First-principles data

formula, symmetry, case, method, remark, result
clean molybdenum (110) surface, -, "reaction [O]* + MoCl5 → Cl* + [O]MoCl4* at a full inhibitor layer of pivalic acid (bound by tBuCOOH → C5H9O* + O* + ½ H2; 2.6 per nm²), supercell area 1.54 nm², p_gas = 10 Pa", transition-state theory on r²SCAN+rVV10, "not checked against measurements; from a constrained structure, not a true saddle; other bonds change too; the adsorbed precursor is ionized, so this holds only at about one per cell; the product can fall back, so it assumes a further step that takes 1 s; the rate leaves out the wait in a deeper state, so may be far too fast; the top may be a constrained point on the way into the layer; with estimated vibrations", "log10 of the net rate per site in s⁻¹, ignoring competing reactions (250 °C) 4.1; log10 of the net rate per site in s⁻¹, ignoring competing reactions (400 °C) 1.1; log10 of the net rate per site in s⁻¹, ignoring competing reactions (550 °C) -1.7"
o-HfO2, Pca21, "F–H complex (F_O–H_i), lowest formation energy configuration for each q", DD-r²SCAN, not checked against measurements, "lowest principal value of the elastic dipole (positive if it expands the crystal) (charge -2, Fermi level at the valence band top) 1.8 eV; middle principal value of the elastic dipole (positive if it expands the crystal) (charge -2, Fermi level at the valence band top) 9.7 eV; highest principal value of the elastic dipole (positive if it expands the crystal) (charge -2, Fermi level at the valence band top) 19.7 eV"